Simulation summary

## UNiAs2 [P4/nmm, no. 129]
PBEsol results
net magnetization: 0.00 Bohr magnetons per atom

## Rb16K7MgRh8Cl48 [Cm]
HSEsol results
remark: the magnetic order is undecided
net magnetization: 0.01 Bohr magnetons per atom

## K2AuGa [P4/nmm, no. 129]
r²SCAN+rVV10 results
net magnetization: 0.00 Bohr magnetons per atom

## Lu5NiPb3 [P6_3/mcm, no. 193]
r²SCAN+rVV10 results
net magnetization: 0.00 Bohr magnetons per atom

## Ag3PSe4 [Pmn2_1, no. 31]
r²SCAN+rVV10 results
net magnetization: 0.00 Bohr magnetons per atom

## CsRbSn2O3 [R-3m, no. 166]
HSE06+D3 results
net magnetization: 0.00 Bohr magnetons per atom

## Nd2Co2Al [Immm, no. 71]
r2SCAN results
remark: 4f moments left out
net magnetization: 0.47 Bohr magnetons per atom

## GeAs2Te4 [R-3m, no. 166]
HSE06+D3 results
net magnetization: 0.00 Bohr magnetons per atom